DFT results

formula & space group & functional & DOS at E$_F$ [per eV per atom] \\
\hline
CaZr$_2$Zn$_6$ & P6/mmm & DFT (r2SCAN) & 0.37 \\
TiBi & P6$_3$/mmc & DFT (r2SCAN) & 0.72 \\
Ta$_2$NiSe$_6$ & C2/m & r²SCAN+rVV10 & 0.18 \\
Ta$_2$RuPd$_6$ & C2/m & DFT (r2SCAN) & 0.71 \\
PbBi$_2$O$_6$ & P4$_2$/mnm & DFT (r2SCAN) & 0.30 \\
LaPd$_8$Pt$_4$ & I4/mmm & DFT (r2SCAN) & 1.04 \\
Sr$_3$Mg$_3$Ga$_8$ & Immm & DFT (r2SCAN) & 0.27 \\
Pd$_5$Ga$_2$ & Pnma & DFT (r2SCAN) & 0.25 \\